Calculated properties

## GdCuMnGe2 (space group I-4m2), -3.6% biaxial strain in the (100) plane, other dimensions held
SevenNet-l3i5 (machine-learned potential) results
remark: without LO-TO splitting
ω_max(Γ): 249 cm-1